Computed values

Ba3AuH5 (P-6m2) was studied in r²SCAN, where its magnetization M equals 0.0 μB per atom.